DFT results

crystal; symmetry; case; method; result
MgHf4S8; C2/m; point defect Va(S)^{×} (site 1 of 3), 26-atom cell; r2SCAN+SOC; density of states within about 0.4 eV of the Fermi energy 0.377 states/eV per atom
Sn2GeSi9; P3m1; neutral Si vacancy (site 3 of 9), 48-atom cell; LAK; density of states within about 0.4 eV of the Fermi energy 0.155 states/eV per atom
Ta3Nb2Mo; Cmmm; -; r²SCAN; "density of states within about 0.4 eV of the Fermi energy 1.125 states/eV per atom; excess enthalpy over a mechanical mixture of Cmmm Nb5Mo and Cmmm Ta5Mo -16.70 meV per atom"
Ba3Zn2Ge2; Immm; -; HSE; density of states within about 0.4 eV of the Fermi energy 0.395 states/eV per atom